According to HSE06, an adatom of H on free-standing monolayer WSe2 (2H) under 2% biaxial compression has a most stable charge with Fermi level in mid gap of 0.00 e, a highest stable charge of 1 e and a lowest stable charge of -1 e.
According to dielectric-dependent range-separated hybrid r2SCAN, Sn-substitutional Pb in freestanding ML 1T-SnSe2 (remark: a charge is only barely stable) has a most stable charge with Fermi level in mid gap of 0.00 e, a highest stable charge of 0.00 e and a lowest stable charge of -2 e.